First-principles data

[DFT-LDA] BaSrHf₂O₆ (#225): ρ = 8.308 g/cm3, avg. NN distance rNN = 2.207 Å, a-axis length = 8.153 Å, average of the 6 shortest interatomic distances from the Hf site = 2.038 Å
[GGA-PBE] Pt3Zn3AlGe (Amm2): formation energy per atom = -0.39 eV atom⁻¹